We ran r2SCAN on TiAl3-type Pd3In (space group I4/mmm) (started as I4/mmm (form 2)) and found that its electronic DOS in a window of about ±0.2 eV centered on the Fermi energy is 0.359 states/eV per atom, its average band velocity magnitude at EF is 7.342 10⁵ m/s, its Hill-averaged shear modulus GH is 47.94 GPa, its Young's modulus E in the Hill approximation is 130.8 GPa, its elastic constant C11 is 208.2 GPa and its elastic constant C12 is 121.3 GPa.
When BaZrSi2O7 (space group Imma) is calculated with PBEsol, the electron effective mass is 0.88 m0.
We ran PBE on Sn5Ga3 (space group C2/m) (on the lattice of In5Ga3) and found that its D(EF) is 0.485 states/eV per atom.
We ran PBE+U on Eu3Au14Bi (space group P3m1) and found that its volume per atom is 21.4 Å3/atom.
We ran rev-vdW-DF2 on Ge4SSeTe2 (space group Pm) and found that its E_f is -0.17 eV/atom.
When ZrMoS4 (space group P-6m2) is calculated with GFN1-xTB (tight binding) (remark: doubtful: it relaxed to a cell whose proportions differ from the given one's by over 8%), the volume per atom is 19.5 Å3/atom.
We ran LDA on FePt2Ni9 (space group P4/mmm) and found that its electronic DOS in a window of about ±0.4 eV centered on the Fermi energy is 1.319 states/eV per atom, its spin polarisation near the Fermi level is -45.37 % and its largest atomic spin magnetic moment is 2.716 Bohr magnetons.
We ran MACE-MPA-0 (machine-learned potential) on AgCu4In (space group P-6m2) and found that its lowest zone-centre optic mode frequency (negative when imaginary) is -70.20 cm^-1.